Calculated properties

RPBE on rescaled PBEsol geometries run on cobalt metal in P6_3/mmc, (30-34)-oriented surface, miscut from (10-11), no reconstruction, short first interlayer spacing on the terrace, lowest-energy step-edge termination (PBEsol), minimum coordination number 7 at Co (remark: not checked against measurements) finished: surface energy = 2.21 J/m² [experiment: Co (phase not stated): mean surface energy = 2.282 J/m² (high temperature, printed temperature unit doubtful)]
LDA on r²SCAN+rVV10 geometries run on nonpolar o-phase (Pbcn) Hf0.5Zr0.5O2 (111) film with 8 layers of metal ions and vacuum on both sides, Miller indices referred to a 4.9 × 5.7 × 5.2 Å cell, alternating Hf and Zr planes, clean surface (remark: not checked against measurements; it may have no barrier to the lower form; only metastable) finished: surface energy (mean of both faces) = 1.51 J/m², energy relative to the bulk monoclinic (P21/c) phase = 478.8 meV per cation, magnitude of the difference between its faces' vacuum levels = 0.23 eV
one-shot HSE06 on r²SCAN+rVV10 orbitals and geometries run on isolated slab with 8 metal-atom layers built from bulk P42/nmc ZrO2 in the (100) orientation, uncapped and unpassivated, modeled in a 2×1 cell, hkl referred to a 3.6 × 3.6 × 5.2 Å unit cell (remark: not checked against measurements; it may have no barrier to the lower form; only metastable) finished: surface energy (mean of both faces) = 1.56 J/m², energy relative to the bulk monoclinic (P21/c) phase = 550.8 meV per cation